formula & space group & case & functional & result \\
\hline
tetragonal RhPd & P4/mmm, tetragonal & uniaxial strain ∥ [110]: -2.4% & LDA & density of states within about 0.2 eV of the Fermi level 1.791 states/eV per atom; mean Fermi velocity 3.514 10⁵ m/s \\
trigonal Si3C2Ge & P3m1, trigonal & at a pressure of 2 GPa & LAK & density of states within about 0.2 eV of the Fermi level 0.212 states/eV per atom \\
trigonal PdCo2 & P-3m1, trigonal & - & PW91 & density of states within about 0.2 eV of the Fermi level 0.890 states/eV per atom; mean Fermi velocity 3.670 10⁵ m/s; spin polarisation near the Fermi level -61.81 %; largest spin moment on one atom 1.842 μB \\
orthorhombic FeCoMnNi & Pmmm, orthorhombic & - & revTPSS & density of states within about 0.2 eV of the Fermi level 1.225 states/eV per atom; mean Fermi velocity 2.784 10⁵ m/s; spin polarisation near the Fermi level 30.06 %; largest spin moment on one atom 1.845 μB \\
face-centered cubic niobium metal & - & - & rev-vdW-DF2 & density of states within about 0.2 eV of the Fermi level 1.518 states/eV per atom; mean Fermi velocity 5.149 10⁵ m/s \\
Ru2Ni2SiGe3 & Pm & on the lattice of Co2Ni2SiGe3 & PBEsol & density of states within about 0.2 eV of the Fermi level 0.294 states/eV per atom \\
hexagonal vanadium disilicide & - & uniaxial strain ∥ [11-20]: -4.5% & PBE & density of states within about 0.2 eV of the Fermi level 0.586 states/eV per atom; energy relative to the unstrained cell 31.64 meV/atom; uniaxial stress, positive in tension -18.29 GPa \\
monoclinic Ge9C & Cm, monoclinic & biaxial ε∥ = +1.5%, (010) plane & r²SCAN & density of states within about 0.2 eV of the Fermi level 0.054 states/eV per atom \\